DFT results

1. surface step CH$_3$OH* + Br* → CH$_3$O* + HBr* on an Mo(110) slab carrying 5.3 preadsorbed Br atoms per nm², A = 1.12 nm²: RPBE//rev-vdW-DF2 (remark: not checked against measurements; the layer rearranges into a higher form than its reference, and a lower one may exist) reaction energy (each species adsorbed separately) 0.95 eV